Simulation summary

[r2SCAN+rVV10] WNi3Zn2 in P4/mmm, (110) surface, 11.3 Å film: density of states within about 0.2 eV of the Fermi level = 0.556 states/eV per atom
[DFT-PBEsol] YScGa2N4 in #10, N(Sc)^× defect, 32-atom cell, from the pure elements: formation energy = 6.70 eV